First-principles data

| Crystal | Symmetry | Method | Remark | Energy of mixing from ScGe3 and ScSn3 in the P63/mmc structure [meV/atom] |
|---|---|---|---|---|
| Sc2Sn5Ge | Amm2 | LDA | doubtful: it includes the strain energy of another functional's geometry | 21.03 |